Computed values

Compound; Case; Method; Remark; Activation barrier from the adsorbed state [eV]; ΔE‡ measured from the infinitely separated reactants [eV]; Reverse reaction barrier relative to the adsorbed product state [eV]; Energetic span of the reaction path, desorption included (largest rise from any state to a later one) [eV]
α-cristobalite SiO2(101) surface with a single-silanol density of 4.9 nm⁻²; "reaction O-Hf(NEtMe)2(OH)* + H2O → O-Hf(NEtMe)(OH)2* + HNEtMe (co-reactant's ligand exchange; following O-H* + Hf(NEtMe)4 → O-Hf(NEtMe)3* + HNEtMe and then O-Hf(NEtMe)3* + H2O → O-Hf(NEtMe)2(OH)* + HNEtMe; the grafted Hf is bonded to one O and one OH of the surface), periodic surface cell, 1.63 nm²"; r2SCAN+rVV10; "this method missed its lab check on barriers; a lower path may exist"; 0.47; -0.37; 0.81; 0.84